CuNaH2S2 (Pccm, No. 49) was studied in GGA-PBE, where its calculated energy gap equals 1.58 eV.
Within PET-OMat-S (machine-learned potential), PbF2 (Fm-3m) is found to have a lowest optical-branch frequency at the BZ center (negative for an imaginary mode) of 95.86 1/cm.
Within GGA-PBEsol, Cr2Tl (I4/mmm) (+1.5% uniaxial strain along [001], other dimensions held) is found to have a DOS near EF (about ±0.2 eV) of 0.950 states/eV per atom, a mean magnitude of the group velocity on the Fermi surface of 2.937 10⁵ m/s, a strain energy of 1.519 meV per atom and a uniaxial stress σ (positive in tension) of 2.478 GPa.
PdAuSn8 (C222) (+3.38% shear strain between [001] and [100]) was studied in GGA-PBE, where its σ_shear equals 0.894 GPa.
Within TASK, HgPbSe2 (P3m1, No. 156) is found to have a calculated energy gap of 1.17 eV.
Zr2SSeTe2 (P3m1, No. 156) (uniaxial [1-100] strain of -2%) was studied in PBE+D3(BJ), where its strain energy equals 2.245 meV per atom and its uniaxial stress σ (positive in tension) equals -1.147 GPa.
Within rVV10, Re2Mo2SeTe7 (Pm) is found to have a formation energy of -0.05 eV per atom.
Within GGA-PBE, AgLiTaNbO6 (R3) (+2% uniaxial strain along [0001]) is found to have a mean atomic volume of 12.1 Å³ per atom.